Calculations on P2 Pd4 Sr1 [Cmmm, orthorhombic] with r²SCAN yield a formation energy of -0.75 eV/atom.
With HSE, we obtain for Bi1 Ca1 H1 Na2 [P4/mmm, tetragonal] a calculated least direct gap of 1.99 eV, a calculated band gap with spin-orbit coupling of 0.46 eV and a calculated least direct gap with spin-orbit coupling of 1.42 eV.
With r²SCAN, we obtain for La1 Pt2 Zn1 [R-3m, rhombohedral] a resistivity times mean free path along worst axis of 30.9 ×10⁻¹⁶ Ω m².
Calculations on Bi2 Co1 Ho6 [P-62m, hexagonal] with r2SCAN+rVV10 (remark: metallic, and in good metals electrons carry most of the heat) yield a bulk over shear modulus of 2.10, a longitudinal sound speed of 3.21 km/s, a transverse sound speed of 1.73 km/s, a mean sound speed of 1.93 km/s, a Debye temperature of 192 K and a minimum lattice thermal conductivity of 0.42 W/(m K).
Calculations on Ir1 Zn3 Zr4 [Pmmm, orthorhombic] with r²SCAN yield a volume of 18.2 Å³/atom.
With r2SCAN+U, we obtain for Cr1 H2 Li2 O10 P2 V1 [P-1, triclinic] an effective density of valence states at 300 K of 6.4e+20 per cm³, a distance to the next valence band of its spin of 0.00 eV and a distance to the valence top of the other spin of 1.63 eV.
With r2SCAN+rVV10, we obtain for Ba2 Ca1 Pb1 Se4 [P2/m, monoclinic] a hole mass (at 3° from the normal to the ab plane) of 0.60 m_e, a hole mass (along b) of 0.80 m_e and a hole mass (at 3° from a) of 1.4 m_e.
Calculations on Au7Zn3 [C2/m] with r²SCAN yield an elastic constant (C11) of 169 GPa, an elastic constant (C12) of 139 GPa, an elastic constant (C13) of 105 GPa, an elastic constant (C22) of 158 GPa, an elastic constant (C23) of 127 GPa and an elastic constant (C33) of 182 GPa.